r2SCAN+rVV10 gives polar orthorhombic (Pca21) ZrO2 with Ga on 12.5% of the cation sites and compensating vacancies on 3.12% of the O sites (clamped to the polar phase's (001) plane at -2% biaxial strain, in its own lowest orientation, one quasi-random Zr28Ga4O62 cell) a volume per cation of 33.68 Å³ and an in-plane film stress, averaged over the two in-plane directions (tensile > 0) of -0.5 GPa.
r2SCAN+rVV10 predicts that wurtzite GaN alloyed with Mg and Si at 16.7% and 16.7% of the cation sites, respectively ((0001) film at -2% biaxial strain, one quasi-random Ga32Mg8Si8N48 cell, lowest unconstrained path found for polarization reversal in 48 formula units) has a transition-state volume per cation of 22.08 Å³, a (c/a)_TS of 1.709 and a calculated band-gap energy (at the transition state) of 2.3 eV.
r2SCAN+rVV10 gives wurtzite AlN with Mg on 16.7% of the cation sites and Hf on 16.7% of the cation sites ((0001) film at -2% biaxial strain, one quasi-random Al32Mg8Hf8N48 cell, uniform polarization reversal through the layered hexagonal structure) a transition-state volume per cation of 20.15 Å³, a (c/a)_TS of 1.460 and a calculated band-gap energy (at the transition state) of 1.3 eV.
r2SCAN+rVV10 predicts that polar orthorhombic (Pca21) Hf0.5Zr0.5O2 with Sr on 3.12% of the cation sites and Ta on 6.25% of the cation sites (stress-free, one quasi-random Zr15Hf14Ta2SrO64 cell) has a volume per cation of 33.66 Å³ and an avg. polar displacement of anions vs. ideal fluorite lattice sites of 0.289 angstrom.